Within SevenNet-l3i5 (machine-learned potential), SnSiGe2O8 (No. 3) is found to have an incompressibility of 211 GPa.

Within MACE-MPA-0 (machine-learned potential), WFeCo2P2 (No. 31) is found to have an incompressibility of 209 GPa.

Ti3Ni3Cd2Si (No. 38) was studied in MACE-MPA-0 (machine-learned potential), where its incompressibility equals 118 GPa.

Ge5SiN8 (No. 82) was studied in DFT-LDA, where its incompressibility equals 217 GPa.